With HSE06 on r2SCAN geometries, we obtain for an O atom (bonded to 2 Ga and 1 Zn; 3.34 Å from the defect) at interstitial H (charge -1; as a hydroxyl; nearest metals Zn at 2.5 Å, Ga at 2.5 Å, Ga at 2.6 Å, Zn at 2.9 Å and Ga at 3.1 Å) in amorphous In-Ga-Zn-O (In:Ga:Zn = 1:2:1) (remark: such values missed their lab check; a learned potential made the glass; it may ionize in a larger cell; metals trap two of the electrons, and in HSE06 such forms are almost never as stable as charge +1; includes a lasting rearrangement of the glass) a quadrupole coupling C_Q of ¹⁷O of 5.06 MHz.